Pd(AsF6)2 (space group P-1, No. 2) by r2SCAN+rVV10 -> u_rms(Pd) along a at 298 K 0.099 Å, RMS atomic displacement (Pd, b axis, 298 K) 0.125 Å, root mean square atomic displacement (Pd, ∥ c, 298 K) 0.109 Å, u_rms(As) along a at 298 K 0.110 Å, RMS atomic displacement (As, b axis, 298 K) 0.132 Å, root mean square atomic displacement (As, ∥ c, 298 K) 0.115 Å